Simulation summary

Task: estimate the DFT-HSE06 result for Na3VSe4 (I-43m, No. 217).
Answer: theoretical Eg^dir 1.44 eV